Q: What does detailed balance with unit sticking on RPBE//rev-vdW-DF2 give for BH2OC(CH3)(CHC(CH3)(O))/Mo(110) (remark: the same calculation in rev-vdW-DF2 missed its lab check on binding energies)?
A: The log10 of the rate constant for desorption in s⁻¹ at 200 °C is 4.7, the log10 of the rate constant for desorption in s⁻¹ at 300 °C is 7.4 and the log10 of the rate constant for desorption in s⁻¹ at 400 °C is 9.2.

Q: What does DFT (r2SCAN) give for the Σ19 (532)[-111] symmetric tilt grain boundary in rock-salt MgO (remark: not checked against measurements)?
A: The work of separation of the interface is 1.98 J m⁻².

Q: What does HSE06-D3(BJ)//r²SCAN+rVV10 give for the reaction GaCH3(g) → GaCH3* (adsorption of a growth species) on In-adatom-stabilized clean InN(0001)-(2×2) surface (surface supercell of 1.30 nm²) (remark: not checked against measurements)?
A: The adsorption energy E_ads (negative if bound) is -2.69 eV.

Task: estimate the rev-vdW-DF2 result for CHCHCH adsorbed on the (10-12) facet of TaSi2 with Si as the terminating layer.
Answer: q_ads (Bader) -1.81 e, ΔΦ upon adsorption (1 adsorbate per 1.53 nm²) -0.27 eV and maximum harmonic vibrational wavenumber of the adsorbate 3022 cm-1

Task: estimate the DFT (r2SCAN) result for an In atom (bonded to 6 O at 2.11 to 2.32 Å) in amorphous multicomponent oxide with In, Ga and Zn cations in a mole ratio of 4:1:1 (no defects, quench #4) (remark: such values missed their lab check, which had only other elements; a learned potential made the glass).
Answer: ¹¹⁵In nuclear quadrupole coupling constant (C_Q) -216 MHz and quadrupolar asymmetry parameter ηQ 0.59

Q: What does ωB97M-V//PBE0-D3(BJ) give for gaseous [MoCl5]2 (remark: a ground state's spin is unsure)?
A: The spin multiplicity of the ground state is 3.

Q: What does rev-vdW-DF2 give for Cl overlayer of adatoms on Al-terminated RuAl(100) (A = 1.07 nm²)?
A: The work function at an adsorbate density of 11.2 nm⁻² is 6.34 eV and the Δq_Bader per adsorbate (mean, negative for electron gain) at 11.2 nm⁻² is -0.76 e.

Task: estimate the DFT-PBEsol result for randomly distributed O interstitials in Si2 Zr1 (Cmcm, no. 63) (defect-to-lattice-site ratio 2.9:100).
Answer: RMS atomic displacement from lattice sites 0.10 Å, largest principal strain against the perfect crystal at equal volume (in any cell, uncertain by up to 2 points) 0.9 %, average interstitial–Si coordination number 2.8 and average interstitial–Zr coordination number 2

Task: estimate the r²SCAN ΔSCF on r²SCAN+rVV10 geometries result for a C atom (in C3H5O; bonded to 2 H and 2 C) of reacted EtCOOH (split into C3H5O (on Ni and Si) and OH (on Si)) on NiSi(010) (clean surface, Pnma indexing, b = shortest axis) (adsorbate coverage of 0.89 per nm²) (remark: not checked against measurements; the thin slab distorts; the surface is metastable, as it has a lower form; other products may be lower).
Answer: core-level C 1s binding-energy shift (relative to C bonded to 2 H and 2 C in gaseous EtCOOH, after adding the adsorbate-free surface's work function) -2.39 eV, initial-state part of the C 1s shift (relative to C bonded to 2 H and 2 C in gaseous EtCOOH, after adding the adsorbate-free surface's work function) 0.00 eV and final-state (screening) part of the C 1s shift (relative to C bonded to 2 H and 2 C in gaseous EtCOOH, after adding the adsorbate-free surface's work function) -2.39 eV

Task: estimate the r²SCAN+rVV10 result for Sr-doped wurtzite ZnO with Sr on 25% of cation sites (cell and ions relaxed to zero stress, single Zn36Sr12O48 SQS cell).
Answer: mean BEC of Zn perpendicular to c 2.05 e, Z*33(Zn), mean, with axis 3 along c 2.07 e, mean BEC of Sr perpendicular to c 2.38 e, Z*33(Sr), mean, with axis 3 along c 2.47 e, mean BEC of O perpendicular to c -2.13 e and Z*33(O), mean, with axis 3 along c -2.17 e

Task: estimate the r²SCAN+rVV10 result for Hf0.5Zr0.5O2 in the polar orthorhombic Pca2_1 structure with La replacing 6.25% and Ce replacing 3.12% of the cations, charge-balanced by vacancies on 1.56% of the O sites (zero stress, single Zr15Hf14La2CeO63 SQS, single domain, axis 1 ∥ long axis, axis 3 ∥ P (fluorite reference)) (remark: not checked against measurements).
Answer: stiffness coefficient C44 84 GPa, stiffness coefficient C55 76 GPa and stiffness coefficient C66 110 GPa

Q: What does r²SCAN+rVV10 on rev-vdW-DF2 geometries give for an ordered monolayer of the thiol C6H6S (R-SH → RS* + ½ H2, R = phenyl) on bare Ta(110) surface (packing density 4.35 molecules/nm², 2 per supercell) (remark: not checked against measurements)?
A: The SAM formation energy per molecule vs the unfunctionalized surface and gas-phase precursor (negative if exothermic) is -3.39 eV and the WF of the uncoated surface is 5.01 eV.

Q: What does HISS give for near-interface N_O plus H in an a-HfO2/a-InGaZn4O7 stack (6.7 Å into the a-InGaZn4O7 from interface 1) (remark: one site in one model; shallow levels aren't counted; the passivant doesn't stay bonded at the defect; includes a wider rearrangement of the stack; its depth differs with its charge)?
A: The energetically favored charge state with the Fermi level at the top of the valence band of amorphous InGaZn4O7 is 4 e and the stable charge state at the CBM of amorphous InGaZn4O7 is 0.00 e.

Q: What does HSE06 + transition-state theory with a kT/h prefactor give for an O vacancy near the interface of amorphous HfO2 on amorphous In2O3 (5.4 Å into the amorphous HfO2 from interface 1, total charge +1, reaction: H in the O vacancy → the vacancy + H on a nearby anion) (remark: one path at one site in one model; an end point may not be fully relaxed; the products have a lower arrangement; not checked against measurements)?
A: The common logarithm of the zero-point-corrected back-reaction rate in s⁻¹ at 125 °C is 9.5 and the common logarithm of the zero-point-corrected back-reaction rate in s⁻¹ at 400 °C is 11.1.

Task: estimate the PBE0-D3(BJ)//ωB97X-D3(BJ) result for gaseous Fe(CO) (name: carbonyliron) (remark: not checked against measurements).
Answer: anion vertical detachment energy 0.99 eV

Task: estimate the PBEsol on r²SCAN+rVV10 geometries result for the 180° polarization domain wall on (21-30) in wurtzite-structure Al0.500Sc0.500N (IDB* with kinks 2.5 u.c. apart, migration step = shift of the existing kinks, one random sample, N = 216 sites) (remark: not checked against measurements).
Answer: σDW 147 mJ/m²